Within r²SCAN, with a core hole, BiAl(BO3)2 [C2] (element: B) is found to have a mean B 1s BE (with core hole) of 189.06 eV and a ΔE_B of B 1s (max − min over sites) of 0.00 eV.